Computed values

amorphous SiO$_2$ surface with 4.1 fluorine atoms per square nanometer, etch step (*O)SiF3 + ClF3(g) → *OClF2 + SiF4(g) (ClF3 breaking the last Si-O back bond; once the site has reacted with 1 HF), Si site with initial Si-F bond lengths of 1.56, 1.57 and 1.57 Å and Si-O of 1.61 Å, cleavage of the 1.61 Å bond, 1.45 nm² surface cell; transition-state theory on rev-vdW-DF2//r2SCAN+rVV10 (remark: r2SCAN+rVV10 missed its lab check on barriers; a lower path may exist; one patch of a glass that a learned potential made; one site of one small amorphous model; the surface is metastable, as it has a lower form); log₁₀ of the barrier-crossing rate (s⁻¹ per free site) from the gas phase at 25 °C and 1 Torr -4.7; log₁₀ of the barrier-crossing rate (s⁻¹ per free site) from the gas phase at 250 °C and 1 Torr -2.7; log₁₀ of the barrier-crossing rate (s⁻¹ per free site) from the gas phase at 600 °C and 1 Torr -1.4; log base 10 of the per-second reaction rate constant of the adsorbed species at 25 °C 4.2; log base 10 of the per-second reaction rate constant of the adsorbed species at 250 °C 7.0
2×1 reconstruction of the clean Si(001) surface, reaction Si2H6(g) → Si2H5* + H* (dissociative adsorption) at neighbouring atoms of two dimers in one row (bare Si and bare Si), in-plane supercell area 2.36 nm²; transition-state theory on r2SCAN+rVV10 (remark: this method missed its lab check on barriers); log10 r (r in s⁻¹ per free site), from the gas phase at 1 Torr and 400 °C 4.4; log10 r (r in s⁻¹ per free site), from the gas phase at 1 Torr and 600 °C 3.6; log10 r (r in s⁻¹ per free site), from the gas phase at 1 Torr and 800 °C 3.2; log10 r (r in s⁻¹ per free site), from the gas phase at 1 Torr and 1000 °C 2.9; log10[k(400 °C)/s⁻¹], starting from the adsorbed state 10.8; log10[k(600 °C)/s⁻¹], starting from the adsorbed state 10.9
Si(001)-(2×1) with H on the surrounding sites and one subsurface Ge atom right under the reaction site, reaction Si2H6(g) → SiH3* + SiH3* (dissociative adsorption) at the two atoms of one dimer (bare Si and bare Si), in-plane supercell area 2.36 nm²; transition-state theory on HSE06-D3(BJ)//r2SCAN+rVV10 (remark: r2SCAN+rVV10 missed its lab check on barriers); log10 r (r in s⁻¹ per free site), from the gas phase at 1 Torr and 400 °C 2.8; log10 r (r in s⁻¹ per free site), from the gas phase at 1 Torr and 600 °C 2.6; log10 r (r in s⁻¹ per free site), from the gas phase at 1 Torr and 800 °C 2.5; log10 r (r in s⁻¹ per free site), from the gas phase at 1 Torr and 1000 °C 2.4; log10[k(400 °C)/s⁻¹], starting from the adsorbed state 9.3; log10[k(600 °C)/s⁻¹], starting from the adsorbed state 10.0
Ge(111) surface with H termination, reaction Si2H6(g) + H* → SiH3* + SiH4(g) (exchange with a surface group; the molecule's Si atom gives one of its own H atoms to the leaving group, and takes the surface's) at a surface Ge atom, in-plane supercell area 1.25 nm²; transition-state theory on RPBE//r2SCAN+rVV10 (remark: not checked against measurements; a higher saddle may lie on the way); log10 r (r in s⁻¹ per free site), from the gas phase at 1 Torr and 300 °C -15.1; log10 r (r in s⁻¹ per free site), from the gas phase at 1 Torr and 400 °C -12.4; log10 r (r in s⁻¹ per free site), from the gas phase at 1 Torr and 500 °C -10.4